First-principles data

| Crystal | Space group | System | Method | Remark | d(Cr–Si) for the 3 closest Si neighboring Cr or its starting site [Å] | Cr–Si stretching force constant for the 3 nearest Si atoms among the neighbors of Cr and of its initial site [eV/Å²] | Shortest Cr–C distance among the neighbors of Cr and of its initial site [Å] | k_stretch(Cr–C) for the C closest to Cr among those adjacent to it or to its initial site [eV/Å²] | Chromium–carbon separation (2nd–3rd closest C atoms neighbouring Cr or its initial position) [Å] | k_stretch(Cr–C) for the 2nd–3rd nearest C neighbouring Cr or its starting site [eV/Å²] |
|---|---|---|---|---|---|---|---|---|---|---|
| 4H-SiC | P63mc | Cr on C's site, 4H polytype, quasi-cubic (k) C site, neutral, 2 unpaired electrons, Cr relaxed off the site, like an interstitial beside a vacancy | HSE06 | from a small supercell, whose images affect the defect strongly | 2.13 | 15.7 | 2.24 | 5.0 | 2.29 | 3.4 |